DFT results

Q: What does mBJ give for YBiO4 (I41/amd) (-0.8% biaxial strain in the (001) plane)?
A: The calculated smallest direct gap is 2.296 eV.

Q: What does PBEsol give for Pt5NiGe3 (Amm2) (at 12 GPa)?
A: The density of states within about 0.2 eV of the Fermi level is 0.249 states/eV per atom.

Task: estimate the r²SCAN+D4 result for Ga5H9 (I4mm, no. 107) (P = 2 GPa).
Answer: volume 13.5 Å³/atom

Q: What does HSE06+D3 give for C10H10Br6IN2P (C2/m, no. 12) (P = 2 GPa)?
A: The lattice constant a is 13.38 Å, the lattice constant b is 6.714 Å, the lattice constant c is 9.735 Å, the density is 3.046 g/cm³, the mean distance to the nearest neighbour is 1.426 Å and the shortest distance from Br to its first shell of neighbours is 2.317 Å.

Task: estimate the HISS result for TaW3Cu2 (Cmmm) (+3% uniaxial strain along [010]).
Answer: density of states within about 0.2 eV of the Fermi level 0.574 states/eV per atom, energy relative to the unstrained cell 11.94 meV/atom and uniaxial stress, positive in tension 8.507 GPa

Q: What does HSE06+D3(BJ) give for HfPt2Se6 (C2/m, no. 12) (in the TiPt2Se6 lattice)?
A: The calculated smallest direct gap is 1.016 eV.

Q: What does PET-OMAD-S (machine-learned potential) give for ZnInSbTe (R3m)?
A: The formation energy is -0.20 eV/atom.

Task: estimate the OFR2 result for HfMo2Se8 (P-3m1).
Answer: hole mass (harmonic mean over directions) 0.517 m_e